Computed values

According to LDA, trigonal cesium hexachlorouranate(IV) (P-3m1) has a 1/α at 30.4 nm (TDDFT) of 69.1 nm, a 1/α at 58.4 nm (TDDFT) of 12.1 nm, a TDDFT reflectance at 30.4 nm of 0.46 %, a TDDFT reflectance at 58.4 nm of 9.1 % and an α⁻¹(30.4 nm)/α⁻¹(58.4 nm) of 5.7. According to r2SCAN, Li3AlF6 (Pna21) has a net magnetization of 0.00 μB/atom. At the r2SCAN level, Sm2Ti2O7 (P21) shows a lowest principal piezoelectric d coefficient (E ∥ polar axis) of -2.6 pC/N, a largest squared coupling factor of the thickness-shear mode of 1.5 %, a largest thin-film transverse piezoelectric coefficient e31,f of 0.56 C/m2 and a (e31,f²/ε)_max of 1.1 GPa. According to PBEsol, hexagonal Mg2AuAl3 (P63/mmc) (wavelength: 300, thickness: 10) has a CIELAB yellow-blue coordinate b* of 0.00, a chroma in the L*a*b* color space of 1, a solar absorptance αs (flat surface) of 24 %, a daylight transmittance at a film thickness of 10 nm of 13 %, a hyperbolic bandwidth of 0.00 eV and a polarization-dependent reflectance difference (300 nm) of 1 points.